LDA gives MnCo2Al [Fm-3m] (-0.75% biaxial strain in the (001) plane) an orbital magnetic moment μ_L of the most magnetic species of 0.026 μ_B.
r2SCAN gives Fe2MnB2 [P4/mbm] (remark: doubtful) an orbital magnetic moment μ_L of the most magnetic species of 0.015 μ_B.
LDA gives orthorhombic VFeCoAg intermetallic [Pmmm] (remark: doubtful) an orbital magnetic moment μ_L of the most magnetic species of 0.056 μ_B.
vdW-DF2 gives MoMnFeZn [F-43m] (-4.5% biaxial strain in the (001) plane) an orbital magnetic moment μ_L of the most magnetic species of 0.026 μ_B.
PBEsol gives cubic MnAu₂Sn intermetallic [Fm3̄m] (ε_[111] = +0.75%, uniaxial) an orbital magnetic moment μ_L of the most magnetic species of -0.007 μ_B, an E(ε) − E(0) of 0.204 meV atom⁻¹ and a σ (uniaxial, tension positive) of 0.551 GPa.
PBEsol gives tetragonal TaTiCoIn intermetallic [P4mm] an orbital magnetic moment μ_L of the most magnetic species of 0.035 μ_B.
LDA predicts that tetragonal iron zinc silicide (Fe₂ZnSi) [P4/mmm] has an orbital magnetic moment μ_L of the most magnetic species of 0.040 μ_B.
LDA predicts that Heusler MnCo₂Ge ((001) plane strained biaxially by -3%) has an orbital magnetic moment μ_L of the most magnetic species of 0.019 μ_B and a direction-averaged in-plane stress σ_ip (positive for tension) of -5.807 GPa.
LDA predicts that hexagonal Mn₄SnC₂As [P6̄m2] (remark: not the ground state) has an orbital magnetic moment μ_L of the most magnetic species of 0.005 μ_B, a ν_VRH of 0.304, a v_L (polycrystal) of 5.845 km s⁻¹, an aggregate shear-wave velocity V_S of 3.099 km s⁻¹ and a Debye characteristic temperature from elastic data of 462.3 K.
PBEsol gives α-Fe ((110) plane strained biaxially by +3%) an orbital magnetic moment μ_L of the most magnetic species of 0.049 μ_B, an E(ε) − E(0) of 20.70 meV atom⁻¹ and a direction-averaged in-plane stress σ_ip (positive for tension) of 9.509 GPa.
LDA predicts that tetragonal CoNiAl intermetallic [I4mm] has an orbital magnetic moment μ_L of the most magnetic species of 0.028 μ_B.
PBEsol predicts that CoNi2Al [P4/mmm] has an orbital magnetic moment μ_L of the most magnetic species of 0.087 μ_B.